DFT results

- Ba2SI2 in C2/m: rVV10 (remark: doubtful) electron band mass 0.78 m0
- ZnAl2O4 in Cmcm: DFT-LDA electron band mass 0.33 m0
- PbAt2 in R-3m, sheet, 2 layers: r²SCAN+rVV10 electron band mass 0.19 m0
- ordered AgTe0.5S1.5 in Cc: r2SCAN meta-GGA electron band mass 0.54 m0
- CdHgZn3Se5 in Imm2: DFT-LDA electron band mass 0.04 m0
- Cu2CdSiS2Se2 in Fmm2: HISS electron band mass 0.20 m0
- Ga2AlBAs4 in R3m: r²SCAN+D4 electron band mass 0.12 m0
- BaSr5O6 in C2/m: SG4 (remark: doubtful) electron band mass 0.51 m0
- Sn2PtSe6 in R-3, freestanding sheet, 2L: r²SCAN+rVV10 (remark: doubtful: two programs disagree under rev-vdW-DF2) electron band mass 0.72 m0
- La2PbI2 in P-3m1, freestanding sheet, 2L: HISS+SOC (remark: doubtful: the gap is so narrow that the bands may be inverted) electron band mass 0.25 m0
- TeAsI in P2_1/m: rVV10 electron band mass 0.20 m0
- SnCdHg2S4 in I-4: DFT (PBEsol) electron band mass 0.36 m0